SiF(OH)2(CH3) + H2O2 reaction yielding SiF(OH)2(OCH3) + H2O in water, non-ionized species at 1 mol·L⁻¹ in pure water, solvent not modeled explicitly by DLPNO-CCSD(T)/CBS//B3LYP-D4 plus ωB97M-V/SMD solvation (remark: checked against only a few measurements) -> Gibbs energy of reaction at 25 °C -331.5 kJ/mol
HF + SiH2F(SiH3) reaction yielding SiHF2(SiH3) + H2 in water, non-ionized species at 1 mol·L⁻¹ in pure water, solvent not modeled explicitly by LC-ωPBE-D3(BJ)/SMD//B3LYP-D4 (remark: checked against only a few measurements; the continuum hydrates HF too weakly) -> Gibbs energy of reaction at 25 °C -102.4 kJ/mol
NH2OH + Ge(OH)3(GeH3) reaction yielding Ge(OH)3(ONH2) + GeH4 in water, non-ionized species at 1 mol·L⁻¹ in pure water, solvent not modeled explicitly by DLPNO-CCSD(T)/CBS//B3LYP-D4 plus ωB97M-V/SMD solvation (remark: checked against only a few measurements) -> Gibbs energy of reaction at 25 °C 5.8 kJ/mol
the aqueous reaction HBr + Cd(OH)(TeH)(H2O)2 → CdBr(OH)(H2O)2 + TeH2, undissociated molecules at 1 mol/L in pure water, no explicit solvent by LC-ωPBE-D3(BJ)/SMD//B3LYP-D4 (remark: checked against only a few measurements) -> Gibbs energy of reaction at 25 °C -32.7 kJ/mol